According to GGA-PBEsol, TiNiP8 [P-31c] has a density of 4.02 g/cm³ and a states at Fermi level of 0.31 per eV per atom.